First-principles data

Task: estimate the LAK on r2SCAN geometries result for an O atom (bonded to 2 In, 1 Ga and 1 Zn; 3.64 Å from the defect) at interstitial H (charge -1; as a hydroxyl; nearest metals Zn at 2.4 Å, Ga at 2.4 Å, Ga at 2.5 Å, Ga at 2.6 Å and In at 2.7 Å) in low-density non-crystalline InGaZnO4 (mass density 5.53 g/cm³) (remark: such values missed their lab check; a learned potential made the glass; metals trap two of the electrons, and in HSE06 such forms are almost never as stable as charge +1; includes a lasting rearrangement of the glass).
Answer: electric quadrupole coupling constant C_Q of the O-17 nucleus 2.56 MHz